crystal	system	method	remark	result
suspended 5-cation-layer-thick membrane cut parallel to the (011) plane of polar orthorhombic HfO₂ (Pmn2_1)	indexed on a 3.4 × 5.1 × 3.8 Å cell, with 4 H2O taken up on each face per 43 Å² cell, faces named by its polarization as cut	r²SCAN+rVV10	not checked against measurements; the film left that phase as it relaxed, and what it became depends on the search	spacing between cation layers 1 and 2 (counted from the polarization's positive face) 3.144 Å; spacing between cation layers 2 and 3 (counted from the polarization's positive face) 3.154 Å; spacing between cation layers 3 and 4 (counted from the polarization's positive face) 3.150 Å; spacing between cation layers 4 and 5 (counted from the polarization's positive face) 3.141 Å
unsupported 8-cation-layer (110) slab cleaved from ferroelectric o-ZrO₂ (Pca21)	polar axis: c, adsorbed H₂O: 1 per face, cell area: 37 Å²	r²SCAN+rVV10	not checked against measurements	spacing between cation layers 1 and 2 (counted from the surface, mean of both faces) 1.478 Å; spacing between cation layers 2 and 3 (counted from the surface, mean of both faces) 2.120 Å; spacing between cation layers 3 and 4 (counted from the surface, mean of both faces) 1.571 Å; spacing between cation layers 4 and 5 (counted from the surface, mean of both faces) 2.073 Å
a free-standing (001) film of 6 cation layers cut from polar orthorhombic (Pca21) Hf0.5Zr0.5O2	polar axis c, Hf and Zr in alternate planes, at -1.5% biaxial strain, with 1 × (OH⁻ added on the positive face and H⁺ added on the negative face) per 26 Å² cell	r²SCAN+rVV10	not checked against measurements	spacing between cation layers 1 and 2 (counted from the polarization's positive face) 2.467 Å; spacing between cation layers 2 and 3 (counted from the polarization's positive face) 2.547 Å; spacing between cation layers 3 and 4 (counted from the polarization's positive face) 2.547 Å; spacing between cation layers 4 and 5 (counted from the polarization's positive face) 2.564 Å; spacing between cation layers 5 and 6 (counted from the polarization's positive face) 2.534 Å